1. 3C-silicon carbide (F-43m), B-on-C substitution, 3C polytype, charge 0, spin 1/2, about C1 symmetry, nucleus: Si with 3 C at 1.87 to 1.88 Å and 1 B at 2.02 Å, 2.02 Å from the atom with the most spin: hybrid DFT (HSE06) spin density integrated over the atom's Voronoi cell 0.130 electrons, s contribution to the site's PAW-sphere spin magnetisation 0.007 electrons, local p-channel spin population (PAW-sphere projection) 0.074 electrons, d-orbital spin population in the atom's PAW sphere 0.015 electrons
2. reaction Co(iPr-amd)2* → Co(iPr-amd)* + iPr-amd* on Al/Co-terminated CoAl(110), iPr-amd: N,N'-diisopropylacetamidinate: rev-vdW-DF2 (remark: this method puts whole depositions too far uphill; the program warned about an electronic state) reaction energy E_rxn, non-interacting separate adsorbates -1.31 eV
3. gas-phase abstraction Rh(C2H4)2(acac) + CH3 → Rh(CH3C(O)CHC(CH2)O)(C2H4)2 + CH4, acac: acetylacetonate: transition-state theory with Eckart tunneling on ωB97M-V//ωB97X-D3(BJ) (remark: not checked against measurements) log10(k_∞/cm³ molecule⁻¹ s⁻¹) at 100 °C -17.6, log10(k_∞/cm³ molecule⁻¹ s⁻¹) at 200 °C -16.7, log10(k_∞/cm³ molecule⁻¹ s⁻¹) at 300 °C -16.0, log10(k_∞/cm³ molecule⁻¹ s⁻¹) at 400 °C -15.5
4. I-covered Cu(110) at a coverage of 5.6 I atoms/nm², starting from the clean surface, reaction I(g) → I(surface), periodic surface cell, 0.72 nm² in area: r²SCAN+rVV10 (remark: this method missed its lab check) mean differential reaction energy over the range from zero to this coverage -3.32 eV
5. AlN(0001), with NH2 on three in four of the top Al atoms and NH3 on the rest, carrying the product of Mo(CO)6 → Mo(CO)5* + CO, reaction Mo(CO)5* + H2 → Mo(CO)4(H2)* + CO, 1.00 nm² cell: rev-vdW-DF2//r²SCAN+rVV10 (remark: not checked against measurements; a lower path may exist; the ligand could probably leave far faster unaided; the polar slab has an unscreened field; the saddle may be that of another motion) E_a from the adsorbed state 1.44 eV, ΔE_TS (vs. separated reactants) 1.35 eV
6. a-In-Zn-O (cation ratio In:Zn = 1:3), O atom (neighbours Zn at 1.98 Å (which has 4 O), Zn at 2.04 Å (4 O), Zn at 2.15 Å (5 O), In at 2.29 Å (5 O), Zn at 2.29 Å (5 O)), quenched structure 2, no defects, broadening of 1 eV, energy axis shifted so the ZnO peak matches experiment: r²SCAN with a full core hole (remark: not checked against measurements; a learned potential made the glass) O K-edge σ_abs at peak 1 of 3 1.11 Mb, absolute height of the 2nd of 3 peaks in the oxygen K-edge absorption spectrum 0.91 Mb, O K-edge absorption cross section at the 3rd of 3 peaks 0.38 Mb
7. amorphous InGaZnO4 quenched at 270 K/ps, Ga atom (bonded to 4 O; 2.34 Å from the defect) at interstitial H (charge +1; as a hydroxyl; nearest metals Ga at 2.3 Å, Ga at 2.5 Å, In at 3.2 Å, Ga at 3.4 Å and In at 3.5 Å): DFT (r2SCAN) (remark: not checked against measurements; a learned potential made the glass; includes a lasting rearrangement of the glass; without the cell's charged background, about 0.2 eV higher per unit of positive charge; with the core hole its sign may differ) initial-state Ga 1s core-level binding energy shift relative to the Ga average in the defect-free film 0.49 eV, initial-state chemical shift of the Ga 1s XPS binding energy from the same atom's defect-free value 0.32 eV
8. H–Si(100)(2×1) with one Si–H bond per dimer atom, Al atom (in C2H6Al; bonded to 2 C, and to Si of the surface) of the adsorbed product of the step Si-H* + AlMe3 → Si-AlMe2* + CH4, adsorbate coverage of 0.85 per nm²: HSE06 ΔSCF on r²SCAN+rVV10 geometries (remark: not checked against measurements; the product may have lower forms) Al 2p3/2 binding energy shift relative to Al bonded to 3 C in gas-phase trimethylaluminum -1.24 eV
9. OH-terminated α-cristobalite SiO2(101) bearing 4.9 single Si–OH groups per square nanometer, O atom (in C3H9O3Si; bonded to C and O; accepting an H bond from O) of the adsorbed product of the step O-SiMe3* + O3 → O-SiMe2(CH2-OOOH)* (earlier: SiMe3(NMe2) binds at O-H and loses NMe2 as HNMe2), adsorbate coverage of 0.61 per nm²: r²SCAN ΔSCF on r²SCAN+rVV10 geometries (remark: not checked against measurements; the product may have lower forms) O 1s binding energy shift relative to O bonded to O in gas-phase O3 -2.23 eV, ΔBE_initial(O 1s) vs O bonded to O in gas-phase O3 -0.66 eV, screening contribution to the O 1s binding energy shift vs. O bonded to O in gaseous O3 -1.57 eV
10. CaF2 (111) surface, reaction Ca(CH3COO)* + F* → Ca vacancy + CaF(CH3COO)(g) at a top Ca atom (originally bonded to 7 F), periodic surface cell, 1.52 nm² in area: rev-vdW-DF2//r²SCAN+rVV10 (remark: not checked against measurements) desorption energy of the etching product 5.39 eV
11. β-gallia (C2/m), Re-on-Ga substitution, 4i Wyckoff site, 6 O neighbours, mean distance 2.00 Å: r²SCAN with HSE06 band edges (remark: spin-orbit coupling matters here, and is left out; less sure for a partly filled d or f shell; an unsure finite-size correction; the host's gap may be too narrow) (+3/+2) defect level above the top of the valence band 1.16 eV, (+3/+2) defect level below the bottom of the conduction band 3.04 eV
12. ZnCl2···SiCl3 pre-reaction complex for gas-phase abstraction leading to ZnCl + SiCl4, spin multiplicity 2: ωB97X-D3(BJ) S_rel (298 K, 1 bar, separated reactants as zero) -134.6 J/(mol K), d(Zn–Cl) of the shorter extra bond linking the two reactants 2.83 Å, bond order (Mayer) of the shorter extra zinc–chlorine bond joining the two reactants 0.15, Zn–Cl bond length for the longer additional bond between the two reactants 2.84 Å, MBO(Zn–Cl) for the longer additional inter-reactant bond 0.15, overall charge on the first reactant's atoms by Hirshfeld (stockholder) partitioning -0.11 e